First-principles data

compound, case, theory, valence band maximum below the vacuum level [eV]
BSe, "atomically thin sheet, two layers, parallel, Se over B", LDA, 5.57